crystal, symmetry, method, result
Ga2V4O9, P-3c1, HSE06, calculated least direct gap 2.37 eV; density 5.42 g/cm³; energy above competing phases 43 meV/atom
In2(CN2)3, C2/m, HSE06, calculated least direct gap 3.68 eV; calculated band gap with spin-orbit coupling 3.51 eV